Computed values

At the HISS level, the complex formed by a tin-on-hafnium substitution and an oxygen monovacancy in baddeleyite-type HfO2 (O site, CN = 3 (Hf), d_avg = 2.08 Å, M = 0 μB (q = +2), 1 μB (q = +1), metastable at q = +1) (remark: one charge is never the lowest (negative U); such barriers missed their lab check, and real ones can be far lower) shows a classical electron-capture energy barrier from the crossing of the configuration-coordinate curves, initial charge +2 of 0.24 eV and a Marcus-theory energy barrier to electron capture, initial charge +2 of 0.09 eV. At the rev-vdW-DF2//r2SCAN+rVV10 level, the ligand transfer O* + SOCl2 → O-SOCl* + Cl*, which hands Cl to a top W atom (originally bonded to 5 O) on pristine monoclinic WO3(001) (surface unit cell of 1.08 nm²) (remark: not checked against measurements; other bonds change too) shows an energy barrier for the back reaction of 0.47 eV.